Computed values

Crystal; Symmetry; Case; Functional; Minimum Cl-Al distance [Å]; Distance from Cl to the nearest ideal Pt lattice site (vacant) [Å]
PtAl₂; Fm3̄m, #225; Clᵢ defect, most stable site, Cl replaces Pt and kicks it off its lattice site, Cl bonded to 8 Al, displaced Pt off-lattice; r2SCAN; 2.59; 0.59